{"formula": "a free-standing (110) film of 4 cation layers cut from non-polar orthorhombic (Pbcn) ZrO2", "case": "indexed on a 5.0 × 5.6 × 5.2 Å cell, with 2 H2O taken up on each face per 39 Å² cell", "xc": "r2SCAN+rVV10", "remark": "not checked against measurements; the Pbcn crystal isn't quite a minimum; the bare film is only metastable; it may have no barrier to the lower form; sensitive to the arrangement of H; only metastable", "change in ionisation energy from the bare film (from the bulk band edge, mean of both faces) [eV]": 0.34}
{"formula": "unmodified gold (111)", "case": "ordered monolayer of the alkyne C12H5F17 (R-C≡CH → RCC* + ½ H2, R = 1H,1H,2H,2H-perfluorodecyl), molecules packed at 2.75 per nm², 1 to a cell", "xc": "optB88-vdW on rev-vdW-DF2 geometries", "remark": "this kind of calculation missed its lab check; such changes were mostly too negative; noisy by about 0.05 eV; without the herringbone reconstruction", "change in work function on coating [eV]": -0.31}
{"formula": "gas-phase protolysis WH2Cp2 + H2O2 → WH(OOH)Cp2 + H2", "xc": "PBE0-D3(BJ)//ωB97X-D3(BJ)", "remark": "the same calculation in ωB97M-V missed its lab check on transition metals' reaction enthalpies", "reaction enthalpy at 298 K [kJ/mol]": -8.3}
{"formula": "SiH3SiH2 adsorbed on Ni/Si-terminated NiSi(111) precovered with 0.6 iPr-dad per nm²", "case": "1.54 nm² cell, iPr-dad: 1,4-diisopropyl-1,4-diazabutadiene", "xc": "rev-vdW-DF2", "shortest bond from adsorbate Si to surface Si [Å]": 2.36, "Si-H bond length within the adsorbate [Å]": 1.50, "Si-Si bond length within the adsorbate [Å]": 2.35}
{"formula": "Mo(110) (clean)", "case": "band of the rock of CH3 bonded to N (the 2nd highest in wavenumber of 4 such; one mode per cell) at the reacting site before the step NMe2* → MeN=CH2* + H* (earlier: NMe2 is adsorbed alone), 1.1 nm² surface cell", "xc": "r2SCAN+rVV10", "remark": "such values missed their lab check in r2SCAN+rVV10", "harmonic wavenumber [cm-1]": 1122, "harmonic wavenumber with D in place of H [cm-1]": 913}
{"formula": "amorphous SiO2 with 4.1 Si-CH3 per nm²", "case": "recoil ejection of Si from the surface, kick along the outward normal to the Si atom, which has 4 Si-O bonds to the surface and lies 5.60 Å below the highest atom, 1.45 nm² cell at 0 K, one trajectory after a recoil of 28.22 eV", "xc": "r2SCAN molecular dynamics", "remark": "a learned potential made the glass", "kinetic energy of the Si along the normal (at 38.49 fs) [eV]": 4.58, "kinetic energy of the Si along the normal (at 47.49 fs) [eV]": 3.30, "kinetic energy of the Si along the normal (at 57.99 fs) [eV]": 2.42, "kinetic energy of the Si along the normal (at 71.49 fs) [eV]": 1.85, "kinetic energy of the Si along the normal (at 86.49 fs) [eV]": 1.56, "kinetic energy of the Si along the normal (at 101.49 fs) [eV]": 1.38}
{"formula": "3C-SiC", "sg": "F-43m, cubic", "case": "Au incorporated on the C sublattice, net charge +3 e", "xc": "HSE06 (partly with r2SCAN force constants) + T-matrix", "remark": "not checked against measurements; the defect's scattering is probably a little low; a charged defect's resonance can depend on the cell's size; from a small supercell, whose images affect the defect strongly", "lowest resonant phonon-scattering frequency (sharp or broad, from the scattering phase shifts) [THz]": 2.3}
{"formula": "beta-Si3N4", "sg": "P63/m", "case": "Os on Si's site, charge +1, spin 1/2, about Cs symmetry, nucleus: Os with 4 N at 1.84 to 1.96 Å, part of the defect and with the most spin", "xc": "DD-PBE0 on HSE06 geometries", "net spin on the atom (in its Voronoi cell) [electrons]": 0.572}
{"formula": "P21/c Hf0.5Zr0.5O2 with 3.12% of the cations replaced by Al and 3.12% by P", "case": "zero pressure, one Hf15Zr15AlPO64 SQS", "xc": "r2SCAN", "remark": "not checked against measurements", "energy relative to the polar Pca21 phase [meV per formula unit]": -61.8}
{"formula": "TiN", "sg": "Fm-3m, cubic", "case": "open-type step running in the [11-2] direction on the (111) facet with titanium termination, single-layer step from (243) vicinal with 8.9 Å wide terraces, unreconstructed, termination with the second-lowest edge energy (PBEsol, μ at midpoint of elemental limits), least-coordinated atom Ti, CN 2, stoichiometric, Ti with CN = 4 (r ≤ 2.53 Å)", "xc": "PBEsol", "outward displacement from the bulk site (normal to the vicinal surface) [Å]": -0.12, "mean change in its bond lengths from the bulk [%]": -2.6, "centre of its occupied d states (relative to the Fermi level) [eV]": -2.91}
{"formula": "supported Re_4 cluster on bare c-TaN(100) with a distorted substrate", "case": "unreacted adsorbed state", "xc": "r2SCAN+rVV10", "remark": "this method missed its lab check; rests on an intact structure that is metastable against reacting with the surface; the program warned about an electronic state; the slab's magnetism may be an artefact; a soft, vacancy-free slab, unlike the real crystal", "energy of the heaped or upright form less the flat-lying form [eV]": 0.62}
{"formula": "Mo3Al", "sg": "Pm-3n", "case": "Cu migration by the vacancy mechanism, on Mo's site, paired with a vacancy of Mo", "xc": "optB86b-vdW on r2SCAN geometries", "remark": "the same calculation in r2SCAN missed its lab check; an upper bound", "activation energy of diffusion at a fixed vacancy concentration [eV]": 2.30}
{"formula": "non-crystalline HfSiO4", "case": "reaction Si-O + H2S → Si-SH + H-O of one molecule with one Si-O bond, at one 1.63 Å bond of the attacked SiO4 unit, selected for low transition-state energy, the leaving O bridging 1 Si and 1 Hf at an angle of 121°", "xc": "PBE0-D3(BJ) on r2SCAN+rVV10 geometries", "remark": "the same calculation in r2SCAN+rVV10 missed its lab check on reaction energies; a learned potential made the glass; other bonds change too; the search is unsure in glasses with a metal", "reaction energy (from the free gas and the empty glass, negative if favourable) [eV]": 0.25}
{"formula": "PtAl", "sg": "P213, cubic", "case": "unsupported 3.1-nm-thick nanosheet with (110) faces, made, 54-layer slab, Al-terminated on both sides, surface layer 0.65 Å above the next Al/Pt layer before relaxation", "xc": "r2SCAN", "relaxed interlayer spacing (layers 1 and 2 from the top) [Å]": 0.554, "relaxed interlayer spacing (layers 2 and 3 from the top) [Å]": 0.600, "relaxed interlayer spacing (layers 3 and 4 from the top) [Å]": 0.278}
{"formula": "amorphous In-Ga-Zn oxide (In:Ga:Zn = 3:2:1)", "case": "O atom (bonded to 3 In and 1 Ga; 3.40 Å from the defect) at interstitial H (charge -1; as a hydroxyl; nearest metals Ga at 2.5 Å, Ga at 2.6 Å, Ga at 2.6 Å, In at 2.8 Å and In at 2.8 Å)", "xc": "r2SCAN", "remark": "not checked against measurements; a learned potential made the glass; it may ionize in a larger cell; metals trap two of the electrons, and in HSE06 such forms are almost never as stable as charge +1; includes a lasting rearrangement of the glass; without the cell's charged background, about 0.2 eV higher per unit of positive charge; with the core hole its sign may differ", "initial-state O 1s binding-energy shift (relative to its element's mean in the defect-free film) [eV]": 0.23, "initial-state O 1s binding-energy shift (relative to the same atom without the defect) [eV]": 0.33}
{"formula": "I adatom on the Ru(0001) surface with an initial CH3 areal density of 5.9 nm⁻²", "case": "supercell area of 1.02 nm²", "xc": "rev-vdW-DF2", "shortest bond from adsorbate I to surface Ru [Å]": 2.74}